Computed values

| compound | symmetry | system | method | remark | result |
|---|---|---|---|---|---|
| rutile SnO2 | P42/mnm | Pd on Sn's site, charge -1, spin 1/2, about C2h symmetry, nucleus: Sn with 6 O at 2.05 to 2.09 Å, 3.68 Å from the atom with the most spin, mean of 2 alike | HSE06 | - | Voronoi atomic spin population ρ 0.001 electrons |
| β-Si3N4 | - | Rh interstitial defect (Rh_{i}), charge +1, spin 1, about S6 symmetry, nucleus: Si with 4 N at 1.71 to 1.76 Å, 2.81 Å from the atom with the most spin, mean of 6 alike | DD-PBE0 on HSE06 geometries | - | Voronoi atomic spin population ρ -0.003 electrons |
| diamond cubic Si | Fd-3m | S on Si's site next to Te on Si's site, charge +1, spin 1/2, about Cs symmetry, nucleus: Si with 1 S at 2.29 Å and 3 Si at 2.33 to 2.36 Å, 3.97 Å from the atom with the most spin | HSE06 | probably depends on the cell's size; sensitive to the k-mesh | Voronoi atomic spin population ρ 0.073 electrons; l = 0 projected spin population in the atom's PAW sphere 0.003 electrons; PAW-sphere p spin population of the atom 0.023 electrons; d-projected spin magnetization within the atom's PAW sphere 0.001 electrons |
| monoclinic ZrO2 | P21/c | complex of a Ti dopant on a Zr site and an O vacancy (Ti_{Zr}–V_{O}), charge -1, spin 1/2, on the O site with 3 Zr at a mean 2.09 Å, about C1 symmetry, nucleus: Zr with 6 O at 2.04 to 2.29 Å, 3.36 Å from the atom with the most spin | r²SCAN on HSE06 geometries | - | Voronoi atomic spin population ρ -0.060 electrons |
| w-AlN | - | Re dopant on an Al site (Re_{Al}), charge +3, spin 1/2, about Cs symmetry, nucleus: Re with 4 N at 1.85 to 1.89 Å, part of the defect and with the most spin | PBEsol on HSE06 geometries | - | Voronoi atomic spin population ρ 0.599 electrons |
| hexagonal La2O3 | P-3m1 | N on O's site next to Sr on La's site, charge +3, spin 1/2, on the O site with 4 La at a mean 2.39 Å, about C1 symmetry, nucleus: La with 7 O at 2.34 to 2.78 Å, 3.78 Å from the atom with the most spin, mean of 2 alike | HSE06 | - | Voronoi atomic spin population ρ 0.004 electrons; PAW-sphere p spin population of the atom 0.001 electrons; d-projected spin magnetization within the atom's PAW sphere 0.001 electrons; f-orbital spin population in the atom's PAW sphere 0.001 electrons |
| 4H-SiC | - | Pd dopant on a Si site (Pd_{Si}), 4H polytype, charge -1, spin 3/2, on the hexagonal site of Si, about C3v symmetry, nucleus: C with 4 Si at 1.88 to 1.89 Å, 4.77 Å from the atom with the most spin, mean of 3 alike | r²SCAN on HSE06 geometries | - | Voronoi atomic spin population ρ 0.027 electrons |
| HfZrO4 | Pc | F on O's site next to Ta on Hf's site, polar orthorhombic phase, Hf and Zr in alternate (001) planes, charge -1, spin 1/2, on the O site with 2 Hf and 2 Zr at a mean 2.19 Å, about C1 symmetry, nucleus: Zr with 6 O at 1.99 to 2.29 Å and 1 F at 2.33 Å, 3.88 Å from the atom with the most spin | r²SCAN on HSE06 geometries | this charge is never the stable one | Voronoi atomic spin population ρ 0.014 electrons |
| β-Ga2O3 | C2/m | Li on Ga's site next to a vacancy of O, charge +1, spin 1/2, on the Ga site with 4 O at a mean 1.84 Å and the O site with 3 Ga at a mean 1.91 Å, about C1 symmetry, nucleus: Ga with 4 O at 1.83 to 1.89 Å, 1.89 Å from the atom with the most spin | DD-PBE0 on HSE06 geometries | - | Voronoi atomic spin population ρ -0.006 electrons |
| zinc-blende GaP | F-43m | W dopant on a Ga site (W_{Ga}), charge +1, spin 1, about Td symmetry, nucleus: P with 4 Ga at 2.35 to 2.37 Å, 4.54 Å from the atom with the most spin, mean of 12 alike | DD-PBE0 on HSE06 geometries | - | Voronoi atomic spin population ρ 0.005 electrons |
| alpha-quartz SiO2 | - | complex of an As dopant on a Si site and a Ga dopant on a Si site (As_{Si}–Ga_{Si}), charge -1, spin 1/2, about C1 symmetry, nucleus: O with 1 Si at 1.62 Å and 1 As at 1.88 Å, 1.88 Å from the atom with the most spin | r²SCAN on HSE06 geometries | this charge is never the stable one | Voronoi atomic spin population ρ 0.250 electrons |
| monoclinic HfO2 | P21/c | complex of a F dopant on an O site and a Nb dopant on a Hf site (F_{O}–Nb_{Hf}), charge 0, spin 1, on the O site with 3 Hf at a mean 2.08 Å, about C1 symmetry, nucleus: Hf with 7 O at 2.05 to 2.26 Å, 3.35 Å from the atom with the most spin | PBEsol on HSE06 geometries | - | Voronoi atomic spin population ρ 0.015 electrons |